DFT results

| Compound | Symmetry | System | Theory | Remark | Result |
|---|---|---|---|---|---|
| rock-salt MgSe | Fm-3m | -3% uniaxial strain along [111] | HSE | - | lowest Γ-point phonon frequency excluding acoustic modes (imaginary reported as negative) 190.9 cm⁻¹ |
| tetragonal VIr2Zn | P4/mmm, no. 123 | at a pressure of 4 GPa | r²SCAN | - | lowest Γ-point phonon frequency excluding acoustic modes (imaginary reported as negative) 89.80 cm⁻¹ |
| Ge3C | Imm2 | - | DFT-LDA | - | lowest Γ-point phonon frequency excluding acoustic modes (imaginary reported as negative) 24.44 cm⁻¹ |
| trigonal AcScTeO6 | P312, no. 149 | +2% [0001] uniaxial strain | MACE-MPA-0+D3(BJ) (machine-learned potential) | - | lowest Γ-point phonon frequency excluding acoustic modes (imaginary reported as negative) 101.3 cm⁻¹ |
| Na2TeF6 | P-31m | - | r²SCAN | - | lowest Γ-point phonon frequency excluding acoustic modes (imaginary reported as negative) -80.45 cm⁻¹ |
| tetragonal SrBe2P2 | I4/mmm, no. 139 | - | SOGGA11 | - | lowest Γ-point phonon frequency excluding acoustic modes (imaginary reported as negative) 106.3 cm⁻¹ |
| monoclinic AuInTe4 | C2/m, no. 12 | +3% biaxial strain in (001), no Poisson relaxation | r²SCAN | - | lowest Γ-point phonon frequency excluding acoustic modes (imaginary reported as negative) 27.59 cm⁻¹ |
| cubic Cr2Co | Fd-3m, no. 227 | -1.5% biaxial strain in (111), no Poisson relaxation | GGA-PBEsol | - | lowest Γ-point phonon frequency excluding acoustic modes (imaginary reported as negative) 142.1 cm⁻¹ |
| orthorhombic strontium zinc oxide | Cmcm, no. 63 | - | rigid-ion Morse (force field) | - | lowest Γ-point phonon frequency excluding acoustic modes (imaginary reported as negative) -38.92 cm⁻¹ |
| orthorhombic Al5PAs2Sb2 | Imm2, no. 44 | - | PET-OMat-S (machine-learned potential) | - | lowest Γ-point phonon frequency excluding acoustic modes (imaginary reported as negative) 53.88 cm⁻¹ |
| rhombohedral In3AlP2As2 | R3m, no. 160 | - | r²SCAN | - | lowest Γ-point phonon frequency excluding acoustic modes (imaginary reported as negative) 40.76 cm⁻¹; Tr(κL)/3 at 300 K 22.59 W/m·K; lattice thermal conductivity perpendicular to the c axis at 300 K 25.91 W/m·K; average κL at 300 K (isotopically pure) 22.65 W/m·K |
| hcp silver | - | ε_biax = -2% in the (11-20) plane | HSEsol | - | lowest Γ-point phonon frequency excluding acoustic modes (imaginary reported as negative) 77.26 cm⁻¹ |
| CuAu2AsSe4 | I-42m | - | MACE-MPA-0 (machine-learned potential) | - | lowest Γ-point phonon frequency excluding acoustic modes (imaginary reported as negative) 21.68 cm⁻¹ |
| Cs2CuPbF6 | Fm-3m | on the lattice of Cs2AgPbF6 | r²SCAN | doubtful: the result may have an error that comes from the set-up or the analysis | lowest Γ-point phonon frequency excluding acoustic modes (imaginary reported as negative) -1047 cm⁻¹ |
| monoclinic ruthenium tetraphosphide | P21/c, no. 14 | using the CdP4 cell parameters | DFT-LDA | - | lowest Γ-point phonon frequency excluding acoustic modes (imaginary reported as negative) -125.6 cm⁻¹ |
| HfTa2Nb3C6 | P4mm | - | GGA-PBEsol | - | lowest Γ-point phonon frequency excluding acoustic modes (imaginary reported as negative) 87.08 cm⁻¹; basal-plane ρe-ph at 300 K 22.13 micro-ohm cm; c-axis resistivity due to electron-phonon scattering at 300 K 19.07 micro-ohm cm; electron-phonon coupling constant λ 0.767; electron mean free path λ (300 K) 4.156 nm |